Computed values

formula & system & theory & remark & relative energy of the final state (zero: separated neutral site and H$_2$ gas molecule) [eV] \\
\hline
missing O atom near the interface of amorphous La$_2$O$_3$ with amorphous HfO$_2$ & 0.5 Å into the amorphous La2O3 from interface 1, total charge 0, reaction: the O vacancy + H2 → 2 H on its cations & r2SCAN meta-GGA & one path at one site in one model; the H2 is bound to the site; not checked against measurements & -2.12 \\